First-principles data

vdW-DF-C09 predicts that Hf₃IrAu₂Al₃ (P-62m, No. 189) has a calculated VBM–CBM gap of 0.00 eV.
HSE predicts that Ti₃VRh₄ (I4/mmm, No. 139) has a calculated VBM–CBM gap of 0.00 eV.
HSE03+SOC predicts that Cr₆AgSe₈ (R-3, No. 148) has a calculated VBM–CBM gap of 0.00 eV.
r²SCAN+rVV10 gives ordered Sc₀.₄In₀.₄Ga₀.₂N (R-3m, No. 166) a calculated VBM–CBM gap of 2.09 eV.
PBEsol+DMFT predicts that Cs₂PdMgBr₆ (I4/mmm, No. 139) has a calculated VBM–CBM gap of 1.12 eV.
GGA-PBEsol predicts that ordered Ta₀.₅Nb₀.₅S₄ (P422, No. 89) has a calculated VBM–CBM gap of 0.00 eV.
GGA-PBEsol predicts that CaAg₄P₂ (R-3m, No. 166) has a calculated VBM–CBM gap of 0.00 eV.
LAK gives CeN (Fm-3m, No. 225) (+0.5% biaxial strain in the (111) plane) a calculated VBM–CBM gap of 0.00 eV. In experiments on unstrained CeN (Fm-3m), the band gap is 0 eV (a metal, no gap).
GGA-PBEsol gives MnFeGe (Pmmn, No. 59) (at 2 GPa) a calculated VBM–CBM gap of 0.00 eV.
HSE gives orthorhombic BaSi2 (Pnma) a calculated VBM–CBM gap of 1.36 eV. Measurements on BaSi2 (Pnma) find a band gap of 1.3 eV.
r²SCAN gives VFe₄AlSi₂ (R3m, No. 160) a calculated VBM–CBM gap of 0.00 eV.
r²SCAN+rVV10 gives Y2AsSb (P3m1) a calculated VBM–CBM gap of 0.00 eV.
HSE predicts that Zn₆STe₅ (P3m1, No. 156) has a calculated VBM–CBM gap of 1.48 eV.
HSE gives BaBF₅ (Pmn2₁, No. 31) a calculated VBM–CBM gap of 10.04 eV.
GGA-PBEsol predicts that CaCrF₆ (R-3, No. 148) has a calculated VBM–CBM gap of 0.00 eV.
sX-LDA predicts that cubic PbTiO₃ has a calculated VBM–CBM gap of 2.67 eV.
GGA-PBEsol gives RbBrCl₂ (R-3m, No. 166) (+2% biaxial strain in the (0001) plane) a calculated VBM–CBM gap of 2.25 eV.
rVV10 gives Ag2MnGeS4 (I-4) (spins up-up-down) a calculated VBM–CBM gap of 0.56 eV.
HSE gives Sb2GaP2As (Immm) (at 10 GPa) a calculated VBM–CBM gap of 0.00 eV.
RS-DDH predicts that C9F5N (P-1) (remark: doubtful: the k-mesh, or the interpolation on it, may be too coarse) has a calculated VBM–CBM gap of 5.52 eV.
optPBE-vdW gives CSe₂ (P4₂/mnm, No. 136) a calculated VBM–CBM gap of 2.38 eV.
HSEsol gives WNb5Al2 (P-4m2) a calculated VBM–CBM gap of 0.00 eV.
HSE predicts that BaSr₂O₃ (C2/m, No. 12) has a calculated VBM–CBM gap of 4.22 eV.
evGW0@r²SCAN predicts that Cd₂Zn₄S₅Te (P3, No. 143) (-4.5% biaxial strain in the (0001) plane, other dimensions held) has a calculated VBM–CBM gap of 3.12 eV.
SCAN gives LaBi (P4/mmm) (at 1.5 GPa) a calculated VBM–CBM gap of 0.00 eV. In experiments on LaBi (NaCl type, Fm-3m) at ambient pressure, the band gap is 0 eV (a metal, no gap).
HSE gives Mn₃FeHg₂Al₂ (Fmmm, No. 69) (on the lattice of Mn3FeZn2Al2) a calculated VBM–CBM gap of 0.00 eV.
optB86b-vdW+U+SOC predicts that YNiAl₂ (Cmcm, No. 63) has a calculated VBM–CBM gap of 0.00 eV.
r²SCAN+rVV10 predicts that LuFe₂CoC (P4/mmm, No. 123) has a calculated VBM–CBM gap of 0.00 eV.
N12-SX predicts that tetragonal Cr₂B (+2% biaxial strain in the (001) plane) has a calculated VBM–CBM gap of 0.00 eV. In experiments on unstrained Cr2B (tetragonal, I4/mcm), the band gap is 0 eV (metallic, no gap).
DFT-LDA predicts that KBaAs (P-62m, No. 189) has a calculated VBM–CBM gap of 0.45 eV.
r²SCAN+rVV10 predicts that TiSnS₂Se₂ (P-3m1, No. 164) has a calculated VBM–CBM gap of 0.20 eV.
GW (G0W0@r²SCAN) gives MgSc2Te4 (R-3m) a calculated VBM–CBM gap of 1.88 eV.